DFT results

Crystal & Symmetry & System & Functional & Result \\
\hline
Sn2Zn2Ca & P21/m & - & r2SCAN & density of states at the Fermi level with spin-orbit coupling 0.15 per eV per atom \\
NpInRb2O6 & Fm-3m & - & HSE06 & computed minimum direct energy gap 2.81 eV; computed Eg^SOC 2.35 eV; computed direct band gap with SOC 2.37 eV \\
AlCuCoZr & F-43m & - & r2SCAN & average partial charge on zirconium by Bader partitioning 1.44 e; average partial charge on cobalt by Bader partitioning -1.30 e; average partial charge on copper by Bader partitioning -1.13 e; average partial charge on aluminum by Bader partitioning 0.99 e \\
Ga5Ag7Y & Imm2 & - & r2SCAN & volume-normalised absorption cross-section of a small spherical particle in water over 400–700 nm 14 μm²/μm³; volume-normalised absorption cross-section of a small spherical particle in water over 700–1350 nm 3.0 μm²/μm³ \\
AuInSi2Te6 & C2/c & - & r2SCAN+rVV10 & nearest-neighbour bond length d(Si–Te) 2.49 angstrom; nearest-neighbour bond length d(Au–Te) 2.59 angstrom; nearest-neighbour bond length d(In–Te) 2.84 angstrom \\
GaCuIr & P-6m2 & - & r2SCAN & density of states at the Fermi level 0.31 per eV per atom \\
AuCs8Br3 & R-3m & - & r2SCAN+rVV10 & average partial charge on cesium by Bader partitioning 0.54 e; average partial charge on gold by Bader partitioning -0.99 e; average partial charge on bromine by Bader partitioning -0.88 e \\
Ba4RhIr2O10 & Cmc21 & 193Ir Mössbauer spectrum & r2SCAN & average isomer shift relative to Ir metal -0.66 mm/s \\
IrScMnO6 & P-31c & - & r2SCAN+U & free-carrier plasma frequency 1.75 eV; RMS Fermi velocity 2.29 ×10⁵ m/s; bulk resistivity × electron mean free path 42.8 ×10⁻¹⁶ Ω m²; ωp,min 1.66 eV; highest plasma frequency ωp in any direction 1.91 eV; electrical resistivity times electron mean free path (ρ·λ) for transport along the best axis 37.0 ×10⁻¹⁶ Ω m² \\
Al6AuY2Ge4 & R-3m & - & r2SCAN & Y 4d electron count per atom (filled states) 2.1; centroid of the occupied Y 4d PDOS (EF = 0) -3.11 eV; Au 5d electron count per atom (filled states) 9.5; centroid of the occupied Au 5d PDOS (EF = 0) -7.01 eV; Al 3p electron count per atom (filled states) 2.0; centroid of the occupied Al 3p PDOS (EF = 0) -4.85 eV \\
ZnPt6Ba2P & R-3m & - & r2SCAN & P 3p electron count per atom (filled states) 3.7; centroid of the occupied P 3p PDOS (EF = 0) -5.32 eV \\
ordered W1.5Mo1.5B2 & Amm2 & - & r2SCAN & average Bader volume of W 13.7 Å³; average Bader volume of Mo 12.5 Å³; average Bader volume of B 9.0 Å³ \\
C4S6 & P21/c & - & r2SCAN+rVV10 & hole mass along an axis tilted 19° from [101] 1.3 m_0; hole eff. mass (b direction) 3.0 m_0; hole mass along an axis tilted 15° from [10−1] 5.8 m_0 \\
SnBaOTe & Pnma & - & r2SCAN+rVV10 & average Bader volume of Ba 26.2 Å³; average Bader volume of Sn 25.6 Å³; average Bader volume of O 16.0 Å³; average Bader volume of Te 43.6 Å³ \\
Tl2CdTiO4 & Pmn21 & - & r2SCAN+rVV10 & atomic volume 18.6 A^3/atom \\
CsBePO4 & Pnma & - & r2SCAN & electric field gradient Vzz at Cs 3.08 ×10²¹ V/m²; η of the EFG at Cs 0.68; magnitude of CQ(Cs) 0.255 MHz; highest zero-field quadrupole resonance frequency of the Cs nuclei 0.052 MHz; electric field gradient Vzz at Be -0.094 ×10²¹ V/m²; η of the EFG at Be 0.38 \\
Sn2Pd2Ce & P21/m & - & r2SCAN & average Bader volume of Ce 22.9 Å³; average Bader volume of Pd 22.4 Å³; average Bader volume of Sn 22.4 Å³ \\
Ga3Ir2La & Cmcm & - & r2SCAN & C11 161 GPa; C12 115 GPa; C13 88.5 GPa; C22 214 GPa; C23 86.1 GPa; C33 288 GPa \\
ThFr3F7 & Cm & - & r2SCAN & electron DOS effective mass 0.51 m_0; effective DOS Nc (T = 300 K) 9e+18 cm⁻³; ΔE to next CB 1.31 eV; hole mass 16 m_0; density-of-states mass md* for holes 15 m_0; hole effective density of states (Nv) at 300 K 1.4e+21 cm⁻³ \\
In5RhY & P4/mmm & - & r2SCAN & C11 141 GPa; C12 40.4 GPa; C13 53.9 GPa; C33 135 GPa; C44 37.3 GPa; C66 35.3 GPa \\
Sc2Sr3Si3O12 & Ia-3d & - & r2SCAN & atomic volume 12.3 A^3/atom \\
Na2InCrO4 & P2/m & - & r2SCAN+U & maximum spin moment within an atomic sphere 2.52 Bohr magnetons \\
Pt2Ca2Ba & I4/mmm & - & r2SCAN & density of states at the Fermi level 0.54 per eV per atom \\
monoclinic cesium bisulfate & - & - & r2SCAN shifted to the HSE06 gap & 589 nm refractive index along an indicatrix axis inclined at 49° to a 1.53; RI at 589 nm (along b) 1.55; refractive index at 589 nm at 29° to the c axis 1.56 \\